| Formula | Symmetry | experimental value | Theory | Formation energy from the elements [eV/atom] |
|---|---|---|---|---|
| CaIrInH₆ | F4̄3m, No. 216 | - | GGA-PBEsol | -0.29 |
| KBrCl₂ | Pnma, No. 62 | - | r²SCAN+rVV10 | -1.27 |
| YSbS | I4/mmm, No. 139 | - | r²SCAN+rVV10 | -1.62 |
| magnesium gallium oxide | R3m, No. 160 | - | r²SCAN | -2.36 |
| BaIr₃P₂ | P6/mmm, No. 191 | - | r²SCAN | -0.63 |
| BaYCuPo₃ | Cmcm, No. 63 | - | r²SCAN+rVV10 | -1.19 |
| PdSn₇F₃₂ | P4/mmm, No. 123 | - | optB86b-vdW | -2.30 |
| lanthanum mononitride | P3₁21, No. 152 | LaN (Fm-3m): formation enthalpy -72 kcal/mol, or -1.56 eV/atom (298 K) | r²SCAN | -1.52 |